Crystal  Space group  Functional  Formation energy [eV per atom]
Cu8CdZn15Al8S32  I-4, #82  B3LYP  -1.06